First-principles data

When the reaction F* + MoO2Cl2 → MoO2FCl2* (bound by one of its O in the place of that F) on non-crystalline HfO₂ with an areal fluorine density of 6.7 atoms nm⁻² (1.19 nm² surface unit cell, gas-phase pressure of 10 Pa) is calculated with transition-state theory on rev-vdW-DF2//r2SCAN+rVV10 (remark: this method missed its lab check on sticking probabilities; a lower path may exist; includes a rearrangement of the surface; one patch of a glass that a learned potential made; the slab has a lower form; with estimated vibrations), the log10 of the rate constant of the reaction from the adsorbed state in s⁻¹ (250 °C) is 2.0.
We ran transition-state theory on optB88-vdW//r2SCAN+rVV10 on the reaction Ru(tmm)(CO)3 → Ru(tmm)(CO)2* + CO (Ru(tmm)(CO)3 = tricarbonyl(trimethylenemethane)ruthenium) at a full inhibitor layer of 1,3-diisopropylimidazol-2-ylidene (bound by IiPr + H* → C9H17N2*; 0.7 per nm²) on methylated amorphous SiO₂ as a model for SiOCH, with 2.8 Si–CH₃ nm⁻² and 1.4 OH nm⁻² (1.45 nm² surface unit cell, gas-phase pressure of 10 Pa) (remark: not checked against measurements; from a constrained structure, not a true saddle; one patch of a glass that a learned potential made; the slab may have a lower form; with estimated vibrations) and found that its log10 of the rate constant of the reaction from the adsorbed state in s⁻¹ (250 °C) is -11.4.